{"formula": "interstitial carbon near the 4H-SiC(0001)/Al2O3 interface", "case": "0.5 Å into the amorphous Al2O3 from interface 2, the C face, (000-1), of 4H-SiC against Al2O3, bonded to 1 C + 3 Si at charge +2, bonded to 2 Al + 1 C + 1 Si at charge -4", "xc": "r2SCAN", "remark": "one site in one model; includes a wider rearrangement of the stack; its depth differs with its charge; the same calculation in HSE06 missed its lab check", "U_eff (q = +1) [eV]": -0.45}
{"formula": "an As vacancy near the interface of Al2O3 on Ga-terminated GaAs(001)", "case": "4.7 Å into the GaAs from interface 1, the upper cation-terminated (001) face of GaAs against Al2O3, at a site bonded to 4 Ga", "xc": "HISS", "remark": "one site in one model; a nearby site is lower; a lower state of another sort isn't counted; the same calculation in HSE06 missed its lab check", "U_eff (q = +2) [eV]": -0.19}
{"formula": "near-interfacial V_Si center in a SiO2-on-Si(111) stack", "case": "8.0 Å into the Si from interface 1, at a site bonded to 4 Si", "xc": "TASK", "remark": "one site in one model; the same calculation in HSE06 missed its lab check", "U_eff (q = +1) [eV]": 0.22}
{"formula": "a Mo vacancy near the interface of amorphous SiO2 on monolayer MoS2", "case": "3.1 Å into the monolayer MoS2 from interface 1, at a site bonded to 6 S", "xc": "TASK", "remark": "one site in one model; includes a wider rearrangement of the stack; the carrier is trapped on other atoms nearby; not converged with the cell's size; a broken-symmetry spin state; the same calculation in HSE06 missed its lab check", "U_eff (q = -2) [eV]": 0.97}
{"formula": "near-interface hydrogen interstitial in HfO2/SiO2/strained Si0.5Ge0.5(001) (lattice-matched in plane to Si)", "case": "1.3 Å into the amorphous SiO2 from interface 1, the upper (001) face of Si0.5Ge0.5 against SiO2, bonded to 1 Si at charge +1, bonded to 1 Si at charge -1", "xc": "HSE06", "remark": "one site in one model; its rebonding leaves an atom further out short of a bond; not converged with the cell's size; this method missed its lab check", "U_eff (q = 0) [eV]": -0.28}
{"formula": "C_i near the interface of nitrided SiO2 with polar-face 4H-SiC", "case": "5.9 Å into the 4H-SiC from interface 1, the Si face, (0001), of 4H-SiC against nitrided SiO2, bonded to 1 C + 2 Si at charge +2, bonded to 1 C + 3 Si at charge -2", "xc": "HISS", "remark": "one site in one model; its rebonding leaves an atom further out short of a bond; the same calculation in HSE06 missed its lab check", "U_eff (q = 0) [eV]": 1.01, "U_eff (q = -1) [eV]": 0.15}
{"formula": "H interstitial near the amorphous HfO2/amorphous SiO2 interface", "case": "0.1 Å into the amorphous HfO2 from interface 1, bonded to 1 O at charge +1, bonded to 1 Si at charge -1", "xc": "r2SCAN", "remark": "one site in one model; includes a wider rearrangement of the stack; the H stays a proton, with its electrons on the stack's own atoms; not converged with the cell's size; the same calculation in HSE06 missed its lab check", "U_eff (q = 0) [eV]": -2.89}
{"formula": "V_Ga close to the coherent Al0.5Ga0.5N/GaN(0001) heterointerface, Al0.5Ga0.5N strained to GaN", "case": "4.2 Å into the GaN from interface 2, the N face, (000-1), of GaN against Al0.5Ga0.5N, at a site bonded to 4 N", "xc": "r2SCAN", "remark": "one site in one model; a broken-symmetry spin state; the same calculation in HSE06 missed its lab check", "U_eff (q = 0) [eV]": 0.88}
{"formula": "interstitial hydrogen near the interface of SiO2 with Si0.75Ge0.25(110) pseudomorphically strained to Si", "case": "9.4 Å into the Si0.75Ge0.25 from interface 2, bonded to 1 Ge + 1 Si at charge +1, bonded to 1 Si at charge -1", "xc": "TASK", "remark": "one site in one model; includes a wider rearrangement of the stack; its depth differs with its charge; the same calculation in HSE06 missed its lab check", "U_eff (q = 0) [eV]": -0.24}
{"formula": "interstitial O near the interface of Al2O3 on Al0.25Ga0.75N(0001)", "case": "0.5 Å into the Al0.25Ga0.75N from interface 1, the Ga face, (0001), of Al0.25Ga0.75N against Al2O3, bonded to 1 Al + 3 Ga at charge +2, bonded to 1 Al + 2 Ga at charge -2", "xc": "HSE06", "remark": "one site in one model; includes a wider rearrangement of the stack; the defect moves or rebonds away from this site; this method missed its lab check", "U_eff (q = +1) [eV]": 0.41}
{"formula": "As-vacancy defect near the interface of pseudomorphically strained Al0.25Ga0.75As on GaAs(001)", "case": "3.5 Å into the GaAs from interface 1, at a site bonded to 4 Ga", "xc": "r2SCAN", "remark": "one site in one model; the same calculation in HSE06 missed its lab check", "U_eff (q = +2) [eV]": -0.24, "U_eff (q = +1) [eV]": 0.89, "U_eff (q = 0) [eV]": -0.07}
{"formula": "O at an interstitial site in amorphous In-Ga oxide (In:Ga = 1:1 at. ratio)", "case": "at a site where it rests at charge 0 as a peroxide ion, with O bonded to In at 2.26 Å, In at 2.31 Å, In at 2.41 Å, and O bonded to In at 2.16 Å, In at 2.30 Å", "xc": "HISS", "remark": "a learned potential made the glass; not checked against measurements, and a related check on crystals missed; a single hole may be bound too weakly; one site in one model; a lower form of another sort isn't counted", "U_eff [eV]": -1.32}
{"formula": "O interstitial near the amorphous HfO2/amorphous In2O3 interface", "case": "0.0 Å into the amorphous HfO2 from interface 1, bonded to 1 Hf + 2 O at charge +2, bonded to 2 Hf + 1 In at charge -2", "xc": "HISS", "remark": "one site in one model; not converged with the cell's size; the same calculation in HSE06 missed its lab check", "U_eff (q = +1) [eV]": 0.10, "U_eff (q = 0) [eV]": 1.49, "U_eff (q = -1) [eV]": -1.11}
{"formula": "H interstitial close to the Si(111)/Si3N4 interface", "case": "5.8 Å into the Si from interface 1, bonded to 2 Si at charge +1, bonded to 1 Si at charge -1", "xc": "TASK", "remark": "one site in one model; the same calculation in HSE06 missed its lab check", "U_eff (q = 0) [eV]": -0.10}
{"formula": "a Si vacancy near the interface of pseudomorphic Ge on Si(001)", "case": "3.4 Å into the Si from interface 1, at a site bonded to 4 Si", "xc": "HSE06", "remark": "one site in one model; a nearby site is lower; a lower state of another sort isn't counted; the defect moves or rebonds away from this site; this method missed its lab check", "U_eff (q = -1) [eV]": 0.12}
{"formula": "O vacancy near the interface of SiO2 on relaxed Si0.5Ge0.5(001)", "case": "0.0 Å into the amorphous SiO2 from interface 1, at a site bonded to 2 Si", "xc": "HISS", "remark": "one site in one model; the same calculation in HSE06 missed its lab check", "U_eff (q = -1) [eV]": -2.22}
{"formula": "substitutional Ga on the As site near the interface of In0.5Ga0.5As grown pseudomorphically on InP(001)", "case": "1.0 Å into the In0.5Ga0.5As from interface 1, at a site bonded to 1 Ga + 3 In", "xc": "HISS", "remark": "one site in one model; not converged with the cell's size; the same calculation in HSE06 missed its lab check", "U_eff (q = +1) [eV]": 0.28, "U_eff (q = 0) [eV]": 0.57, "U_eff (q = -1) [eV]": 0.45}
{"formula": "a Ga vacancy near the interface of HfO2 on GaAs(110)", "case": "3.3 Å into the GaAs from interface 2, the lower (110) face of GaAs against HfO2, at a site bonded to 4 As", "xc": "HISS", "remark": "one site in one model; a broken-symmetry spin state; the same calculation in HSE06 missed its lab check", "U_eff (q = -1) [eV]": 0.43, "U_eff (q = -2) [eV]": 0.27}
{"formula": "As-site vacancy near the interface of Al2O3 atop As-terminated In0.5Ga0.5As(001)", "case": "9.7 Å into the In0.5Ga0.5As from interface 1, the upper As-terminated (001) face of In0.5Ga0.5As against Al2O3, at a site bonded to 2 Ga + 2 In", "xc": "HSE06", "remark": "one site in one model; the defect moves or rebonds away from this site; not converged with the cell's size; this method missed its lab check", "U_eff (q = -2) [eV]": -0.29}
{"formula": "interstitial oxygen near the interface between amorphous Al2O3 and bixbyite In2O3(001)", "case": "5.0 Å into the amorphous Al2O3 from interface 1, bonded to 2 Al + 1 O at charge 0, bonded to 3 Al at charge -2", "xc": "TASK", "remark": "one site in one model; its depth differs with its charge; the same calculation in HSE06 missed its lab check", "U_eff (q = -1) [eV]": -0.08}
{"formula": "O at an interstitial site in amorphous In-Zn oxide (In:Zn = 5:1 at. ratio)", "case": "at a site where it rests at charge 0 as a peroxide ion, with O bonded to Zn at 2.02 Å, Zn at 2.04 Å, In at 2.26 Å, and O bonded to In at 2.14 Å, In at 2.15 Å", "xc": "HSE06 (relaxed in HSE06)", "remark": "a learned potential made the glass; not checked against measurements, and a related check on crystals missed; one site in one model; includes a lasting rearrangement of the glass", "U_eff [eV]": 0.46}
{"formula": "interstitial In near the interface of amorphous SiO2 on amorphous InGaZnO4 (model 2)", "case": "0.6 Å into the amorphous SiO2 from interface 1, bonded to 6 O at charge +3, bonded to 6 O at charge +1", "xc": "TASK", "remark": "one site in one model; includes a wider rearrangement of the stack; not converged with the cell's size; the same calculation in HSE06 missed its lab check", "U_eff (q = +2) [eV]": -1.13}
{"formula": "near-interface N_O in an a-Al2O3/a-In3GaZn2O8 stack", "case": "0.2 Å into the amorphous Al2O3 from interface 1, at a site bonded to 3 Al", "xc": "HSE06", "remark": "one site in one model; not converged with the cell's size; this method missed its lab check", "U_eff (q = +1) [eV]": 0.23}
{"formula": "S on O's site near the interface of amorphous HfO2 on monolayer MoS2", "case": "1.4 Å into the amorphous HfO2 from interface 2, at a site bonded to 4 Hf", "xc": "HSE06+D3(BJ)", "remark": "one site in one model; includes a wider rearrangement of the stack; not converged with the cell's size; this method missed its lab check", "U_eff (q = +1) [eV]": -1.06}